Calculated properties

Crystal; Symmetry; Functional; Atomic volume [A^3/atom]
orthorhombic HfAl2Ga; F222; r²SCAN; 16.8